When an atomically thin sheet of HfSn2PtSe8 is calculated with HSE, the calculated largest Eg near the Fermi energy is 1.623 eV and the calculated energy gap between occupied and unoccupied states is 1.623 eV.
When a Pd dopant on a Pt site (next to 4 Co and 8 Fe) in Fe4CoPt3 in C2/m, monoclinic (1 in 12) is calculated with MACE-MPA-0 (machine-learned potential), the substitution energy is 0.58 eV.
We ran HSE on a neutral Ga antisite on the Hf site (site 2 of 2) in Hf4CuGaC2 in P-6m2, hexagonal (32-atom cell, from the pure elements) (remark: doubtful: it includes the strain energy of another functional's geometry) and found that its E_f is 2.02 eV.
We ran PET-OMat-S (machine-learned potential) on Ta3V3Nb in R-3, rhombohedral and found that its K0 is 171 GPa.
When Na substituting for Li in Li2MgIn in Fm-3m (1 in 16) is calculated with HSE, the DOS near EF (about ±0.4 eV) is 0.266 states/eV per atom.
When an atomically thin sheet of GaAl2Te3 in C2/m, monoclinic (2 layers) is calculated with HISS, the conduction band minimum below the vacuum level is 3.15 eV.
When the (010) surface of CsRbTlSb in Imm2 (6.2 Å film) is calculated with HSE, the average nearest-neighbor distance is 3.381 Å, the geometric slab thickness excluding atomic radii is 4.913 Å and the smallest interatomic separation is 3.020 Å.
We ran r²SCAN+rVV10 on the MoPt3Pd3 (0001) surface in P63/m, hexagonal (4.5 Å film) and found that its work function Φ is 5.33 eV.
We ran r²SCAN on Al substituting for Si (site 2 of 4) in Ba2Mg3Si4 in P-1 (1 in 16) and found that its DOS near EF (about ±0.4 eV) is 0.231 states/eV per atom.
We ran BLYP on CoPd2 in Immm, orthorhombic and found that its magnetic moment is 0.86 μB/atom.
When the neutral Ca self-interstitial in Sr2Ca2Zn3 in R-3m, rhombohedral (28-atom cell, from the pure elements) is calculated with GAM (remark: doubtful: it includes the strain energy of another functional's geometry), the E_f is 0.36 eV.
We ran r²SCAN on an As dopant on an O site (site 2 of 2) in paramelaconite (Cu4O3) (8.33% As) and found that its DOS near EF (about ±0.4 eV) is 0.188 states/eV per atom, its spin polarization near the Fermi level is -49.65 %, its total magnetization of the cell is 4.999 μB and its maximum local spin moment is 0.572 μB.
We ran SevenNet-0 (machine-learned potential) on a vanadium dopant on a Cr site in Sc2CrIr5B2 in P4/mbm, tetragonal (1 in 4) and found that its substitution energy is -0.58 eV.
When the (100) surface of Ta3V2C5 in C2/m (17.7 Å film) is calculated with r²SCAN, the average nearest-neighbor distance is 2.067 Å, the geometric slab thickness excluding atomic radii is 16.54 Å and the smallest interatomic separation is 1.908 Å.
When Ru3Ir in P63/mmc is calculated with r²SCAN, the enthalpy of formation is -0.06 eV atom⁻¹.
We ran GGA-PBEsol on the SrPtAl2 (11-20) surface in R-3m, rhombohedral (4.3 Å film) and found that its surface energy per unit area is 1.09 J/m².